Simulation summary

With r2SCAN+rVV10, we obtain for a polar Pca2_1 HfO2(001) slab between the (110) faces of two molybdenum electrodes shorted together (8 cation planes thick, bcc Mo strained to fit the film, abrupt single-domain model, polarization counted from cubic fluorite, with 1/2 O added and 1/2 H added for each outermost cation at its top interface, polarized toward the top interface, planes counted from the interface that the polarization points away from) (remark: not checked against measurements) an average cation Bader charge in cation layer 1 of 2.44 e, an average cation Bader charge in cation layer 2 of 2.66 e, an average cation Bader charge in cation layer 3 of 2.66 e, an average cation Bader charge in cation layer 4 of 2.66 e, an average cation Bader charge in cation layer 5 of 2.66 e and an average cation Bader charge in cation layer 6 of 2.66 e.